Calculated properties

formula	space group	functional	mean electron mass [m_e]
cubic B4P3N	P-43m	DFT (PBEsol)	0.44